bare NiSi(010), in the setting Pnma, whose b is the shortest axis, reacted AlMe2(OiPr) (split into C4H10AlO (on Ni and Si) and CH3 (on Si)), coverage 0.44 per nm²
functional: r2SCAN on r2SCAN+rVV10 geometries
remark: the thin slab distorts; the surface is metastable, as it has a lower form; other products may be lower
Φ (with adsorbate): 4.28 eV

a vacancy of Mo in free-standing monolayer 2H-MoSe2
functional: r2SCAN+rVV10
remark: such values missed their lab check
(−1/−2) CTL above the VBM: 1.88 eV
(−1/−2) CTL below the CBM: -0.31 eV
charge-state transition energy E(-1/-2) on the absolute vacuum scale: -3.70 eV

alpha-Al2O3, complex of substitutional N on the O site and substitutional C on the O site (N(O)–C(O)), charge +2, spin 1/2, about C1 symmetry, nucleus: O with 4 Al at 1.84 to 1.96 Å, 2.64 Å from the atom with the most spin
functional: PBEsol on HSE06 geometries
Fermi contact hyperfine coupling a_iso of ¹⁷O: -9.57 MHz
electron–nuclear dipolar coupling constant T for ¹⁷O (A∥ = A_iso + 2T): -4.59 MHz
electric quadrupole interaction constant eQV_zz/h of O-17: 2.04 MHz
local spin population from Voronoi analysis: 0.028 electrons

rock-salt ScSe (space group Fm-3m)
functional: PBEsol + Boltzmann transport with electron-phonon scattering
remark: the same calculation in r2SCAN missed its lab check on Hall coefficients for a constant mean free path; the lattice has imaginary phonons at 295 K in one or more functionals
ordinary low-field Hall coefficient RH at 295 K (negative for electrons): -1.78 ×10⁻¹⁰ m³/C
phonon-limited μH(295 K): 4.1 cm2/V·s

amorphous oxide with a metal composition of In:Ga:Zn = 2:2:1, O atom (bonded to 3 In and 1 Ga; 3.87 Å from the defect) at interstitial H (charge -1; as H on metal; nearest metals In at 1.9 Å, In at 2.0 Å, In at 2.2 Å, Zn at 2.9 Å and Ga at 3.2 Å)
functional: LAK on r2SCAN geometries
remark: such values missed their lab check; a learned potential made the glass; usually not the lowest form at this charge
¹⁷O NMR quadrupolar coupling parameter C_Q: -2.93 MHz

Ir (space group Fm-3m), oxygen atoms inserted at random interstitial positions, 2.9 per 100 lattice sites
functional: GGA-PBEsol
root-mean-square displacement of atoms from their ideal lattice positions: 0.11 Å
largest principal strain against the perfect crystal at equal volume (in any cell, uncertain by up to 2 points): 0.1 %
average interstitial–Ir coordination number: 4

low-density a-InGaZnO4 (ρ = 5.53 g/cm³), In atom (bonded to 5 O; 3.96 Å from the defect) at an O vacancy holding one H (charge +1; as H on metal; the missing O was bonded to 1 In and 2 Zn; nearest metals Zn at 1.5 Å, Zn at 1.6 Å, In at 2.5 Å, Ga at 2.9 Å and Zn at 3.4 Å)
functional: r²SCAN
remark: such values missed their lab check, which had only other elements; a learned potential made the glass
¹¹⁵In quadrupolar coupling constant C_Q: 201 MHz
asymmetry parameter η of the electric field gradient tensor: 0.32

isolated K atom on defective free-standing ML 1T-ZrS2 (one V_S, upper S sublayer), where it lands from below
functional: r2SCAN+rVV10
net Bader charge of K: 0.90 e
r_min(K–S): 3.08 Å